When RbLiWO4 (space group P31c, no. 159) is calculated with vdW-DF-cx, the mean atomic volume is 18.4 Å^3/atom.
When Zn2AuAl (space group P4/mmm, no. 123) (on the lattice of Ag2AuAl) is calculated with DFT-LDA, the DOS within ~0.2 eV of EF is 0.328 states/eV per atom.